We ran DFT (r2SCAN) on the Σ3 (112)[1-10] symmetric tilt CSL boundary in CsCl-type RhAl with Rh substituted by Co (1 solute atom per 0.87 nm²) (remark: not checked against measurements) and found that its impurity segregation energy at the most favourable site with respect to a substitutional lattice site in bulk RhAl (negative = exothermic) is -0.17 eV.